{"formula": "GaTe", "case": "atomically thin sheet", "xc": "PBE", "hole effective mass (harmonic mean over directions) [m₀]": 2.199}
{"formula": "Zr2TiGeO8", "sg": "Cm, No. 8", "case": "biaxially strained by +2% in the (100) plane", "xc": "r2SCAN", "remark": "doubtful", "hole effective mass (harmonic mean over directions) [m₀]": 6.889}
{"formula": "Y2Al3BN6", "sg": "P3m1, No. 156", "xc": "PBE", "remark": "doubtful", "electron effective mass [m₀]": 0.35}
{"formula": "YAlO3", "sg": "Imma, No. 74", "xc": "PBEsol+D3(BJ)-ATM", "wavenumber of the lowest-lying optical phonon at the Brillouin zone centre (negative if imaginary) [cm^-1]": 117.3}
{"formula": "Ti2HfCN2", "sg": "P3m1, No. 156", "xc": "r2SCAN", "remark": "doubtful: it includes the strain energy of another functional's geometry", "heat of formation [eV per atom]": -1.69}
{"formula": "ScInAl2N4", "sg": "Pm, No. 6", "xc": "PBE", "volume per atom [Å³ per atom]": 12.7}
{"formula": "cubic Cs3AlF6", "sg": "Fm-3m, No. 225", "case": "uniaxial strain ∥ [110]: +1%", "xc": "LDA", "mean high-frequency relative permittivity": 2.337, "orientationally averaged refractive index in the long-wavelength limit": 1.529}
{"formula": "WMo2VTe8", "sg": "Pm, No. 6", "xc": "PBE+D3(BJ)", "volume per atom [Å³ per atom]": 23.9}